Q: What does revTPSS give for HfGe2Si3N8 in Cm?
A: The hole mass (harmonic mean over directions) is 0.591 m_e.

Task: estimate the non-SCC DFTB+LJ (tight binding) result for an atomically thin sheet of 3R-MoS2 in R3m (3 layers thick).
Answer: hole mass (harmonic mean over directions) 0.610 m_e